DFT results

Crystal, Space group, Case, Theory, Remark, Result
SrLaF5, "C2/c, no. 15", -, BLYP, doubtful, hole effective mass (harmonic mean over directions) 2.916 m_e
ZrPdGa, "P63/mmc, no. 194", -, PET-OMat-S (machine-learned potential), -, second-order elastic constant C44 36.39 GPa; Poisson's ratio (Voigt–Reuss–Hill average) 0.323; longitudinal wave velocity of the polycrystalline aggregate 4.740 km s⁻¹; shear sound speed (polycrystalline) 2.422 km s⁻¹; Debye temperature from elastic constants 312.6 K
GeSb2Se2Te2, "R-3m, no. 166", P = 2 GPa, DFT-r2SCAN, -, electronic DOS in a window of about ±0.2 eV centered on the Fermi energy 0.440 states/eV per atom
YbMn2Ge2, "I4/mmm, no. 139", "biaxial ε∥ = -0.8%, (001) plane", DFT-PBEsol, not the ground state; 4f levels left out, theoretical bandgap energy 0.00 eV